Simulation summary

When CuBiCsBr6 in P1, no. 1 is calculated with r2SCAN+rVV10, the effective density of valence states at 300 K is 2e+20 per cm³, the distance to the next valence band of its spin is 0.11 eV and the distance to the valence top of the other spin is 0.02 eV.
When Ho2OsB6 in Pbam is calculated with DFT (r2SCAN) (remark: 4f levels left out), the calculated band gap is 0.00 eV.
We ran r2SCAN+rVV10 on BiTlRb2Br6 in P2_1/c, no. 14 and found that its field gradient Vzz (Bi) is 2.91 ×10²¹ V/m², its field gradient's asymmetry (Bi) is 0.70, its quadrupole coupling size (Bi) is 29.7 MHz and its highest NQR line (Bi) is 4.75 MHz.
When Sn2Nb5Ta in P-4m2, no. 115 is calculated with DFT (r2SCAN), the mean Bader basin volume (Ta) is 18.3 Å³, the mean Bader basin volume (Nb) is 17.3 Å³ and the mean Bader basin volume (Sn) is 22.1 Å³.